According to r2SCAN, TaHfC2 in P4/mmm has a DOS within ~0.2 eV of E_F of 0.246 states/eV per atom and an average band velocity magnitude at E_F of 8.646 10⁵ m/s.
At the TM level, B3As2Sb in Imm2 (+3% uniaxial strain along [010]) shows a cell volume per atom of 15 Å^3/atom.
At the r2SCAN level, AlAu2Y in Fm-3m shows a formation energy from the elements of -0.8 eV/atom.
At the PBEsol level, AgBSe2 in Cc (at 8 GPa) shows a lowest q = 0 optical phonon frequency ν_opt (minus sign if imaginary) of 49.72 cm-1.
At the PBEsol level, In3AlBa2Se4Te4 in Pm shows a m_h* (harmonic average over directions) of 0.736 mₑ, a G_VRH of 12.21 GPa, a VRH-averaged elastic modulus E of 31.26 GPa, a maximum zone-centre phonon frequency ω_max of the modelled cell of 334.2 cm-1, an alloy formation enthalpy from the Cccm parent compounds BaAl2Se2Te2 and BaIn2Se2Te2 of 3.967 meV atom⁻¹ and a ν_VRH of 0.280.
According to optB86b-vdW, ZnIrTa in Imm2 (on the lattice of TaIrAu) has a DOS within ~0.2 eV of E_F of 0.754 states/eV per atom and an average band velocity magnitude at E_F of 3.571 10⁵ m/s.
At the HISS level, AlYSc2N4 in P4mm shows a theoretical E_g (direct) of 1.599 eV and a m_h* (harmonic average over directions) of 0.443 mₑ.
According to LDA, SnSiGe2S4Se4 in C2/m has a DOS within ~0.4 eV of E_F of 0.238 states/eV per atom.